Calculations on a Ga dangling bond with two As and one O back-bond near the Al2O3/cation-terminated In0.5Ga0.5As(001) interface (0.5 Å into the In0.5Ga0.5As from interface 1, the upper cation-terminated (001) face of In0.5Ga0.5As against Al2O3, total charge 0, reaction: Ga-H + H′2 → Ga-H′ + HH′) with HISS (remark: one path at one site in one model; not checked against measurements) yield an activation barrier in the forward direction of 1.41 eV, a reverse reaction barrier of 1.28 eV and a reaction energy, ΔE of 0.13 eV.

With HISS, we obtain for a vacant O site near the interface of the HfO2/SiO2 stack on the (110) face of Si (0.4 Å into the amorphous SiO2 from interface 3, the second interface of SiO2 with HfO2, total charge 0, reaction: Si-Si + H2 → Si-H + H-Si) (remark: one path at one site in one model; the reactants have a lower arrangement; not checked against measurements) an activation barrier in the forward direction of 2.48 eV and a reaction energy, ΔE of -0.32 eV.

With DFT (r2SCAN), we obtain for V_O near the SiO2/polar-face 4H-SiC interface (model 3) (0.6 Å into the amorphous SiO2 from interface 2, the C face, (000-1), of 4H-SiC against SiO2, total charge 0, reaction: Si-C + H2O → Si-OH + H-C) (remark: one path at one site in one model; the bonds that change differ from those named; may include a change elsewhere in the stack; not checked against measurements) an activation barrier in the forward direction of 3.03 eV, a reverse reaction barrier of 3.18 eV and a reaction energy, ΔE of -0.15 eV.

With HISS, we obtain for a Si dangling bond (backed by two Si and one O) near the interface of SiO2 on Si(001) (1.2 Å into the Si from interface 1, total charge 0, reaction: Si-H + HCl → Si-Cl + H2) (remark: one path at one site in one model; the reactants have a lower arrangement; not checked against measurements) an activation barrier in the forward direction of 1.07 eV and a reaction energy, ΔE of -1.29 eV.

Calculations on an O vacancy near the interface of SiO2 on Si0.5Ge0.5(001) strained to Si (0.9 Å into the Si0.5Ge0.5 from interface 1, total charge 0, reaction: Si-Si + H2O → Si-OH + H-Si) with DFT (r2SCAN) (remark: one path at one site in one model; the bonds that change differ from those named; the reactants have a lower arrangement; not checked against measurements) yield an activation barrier in the forward direction of 0.32 eV and a reaction energy, ΔE of -1.20 eV.